Simulation summary

We ran DFT (r2SCAN) on monoclinic Lu2TiO5 [C2/c] and found that its lowest zone-centre optic mode frequency (negative when imaginary) is -121.2 1/cm. When tetragonal BaIn2AgZn [I4mm] (keeping the BaMg2AgZn lattice) is calculated with hybrid DFT (HSE06), the lowest zone-centre optic mode frequency (negative when imaginary) is 72.11 1/cm. We ran DFT (r2SCAN) on Mg2SiO4 [P-3m1] (+1.5% biaxial strain in the (0001) plane) and found that its lowest zone-centre optic mode frequency (negative when imaginary) is 160.3 1/cm, its mean phonon thermal conductivity κph at a temperature of 300 K is 6.603 W/m-K, its κL perpendicular to c at 300 K is 4.217 W/m-K, its lattice thermal conductivity in the c direction at 300 K is 11.38 W/m-K and its average lattice thermal conductivity of the isotopically pure crystal at 300 K is 6.709 W/m-K. In experiments on unstrained Mg2SiO4 (forsterite, Pnma), the thermal conductivity is 5.1 W/(m K) (average value), the thermal conductivity is 5.12 W/(m K) and the thermal conductivity is 3.336 W/(m K) (ceramic). When Ir5RhSi4 [C2/m] (+3.6% biaxial strain in the (001) plane, other dimensions held) is calculated with DFT (r2SCAN), the lowest zone-centre optic mode frequency (negative when imaginary) is 56.94 1/cm. We ran DFT-PBEsol on tetragonal In2Ga2AlAs5 [I-4m2] and found that its lowest zone-centre optic mode frequency (negative when imaginary) is 45.73 1/cm. We ran r²SCAN+D3(BJ) on trigonal TiPtS3Te [P3m1] (keeping the ZrPtS3Te lattice) (remark: doubtful) and found that its lowest zone-centre optic mode frequency (negative when imaginary) is -36.12 1/cm. When tetragonal V4MoAl [P4/mmm] (at a pressure of 4 GPa) is calculated with HISS, the lowest zone-centre optic mode frequency (negative when imaginary) is 63.10 1/cm. We ran DFT-PBEsol on tetragonal NdIrSi3 [I4mm] and found that its lowest zone-centre optic mode frequency (negative when imaginary) is 112.8 1/cm. We ran GAM on cubic ZrCo3B [Pm-3m] (keeping the ZrRh3B lattice) and found that its lowest zone-centre optic mode frequency (negative when imaginary) is 99.43 1/cm. When CdI2-type hafnium disulphide ((0001) plane strained biaxially by +1.5%) is calculated with PET-OMat-S+D3(BJ) (machine-learned potential), the lowest zone-centre optic mode frequency (negative when imaginary) is 141.0 1/cm. We ran r²SCAN+D3(BJ) on trigonal HfMoS3Te [P3m1] and found that its lowest zone-centre optic mode frequency (negative when imaginary) is 22.55 1/cm. We ran DFT-PBEsol on triclinic In2GaAlSb3As [P1] and found that its lowest zone-centre optic mode frequency (negative when imaginary) is 45.73 1/cm. When rhombohedral RbLaTl2I6 [R3] is calculated with DFT-PBEsol, the lowest zone-centre optic mode frequency (negative when imaginary) is 21.07 1/cm, the average ε∞ is 4.192 and the n_avg (long-wavelength limit, mean over directions) is 2.047. When MgHfIrRh [F-43m] is calculated with DFT (r2SCAN), the lowest zone-centre optic mode frequency (negative when imaginary) is 156.4 1/cm, the λ is 0.044 and the mean free path of electrons at 300 K is 59.90 nm. We ran DFT-PBEsol on cubic TaMoCo4 [F-43m] and found that its lowest zone-centre optic mode frequency (negative when imaginary) is -73.03 1/cm. When AgGa3As2S2 [P-4m2] (on the lattice of AgGa3As2Se2) is calculated with hybrid DFT (HSE06), the lowest zone-centre optic mode frequency (negative when imaginary) is 40.64 1/cm.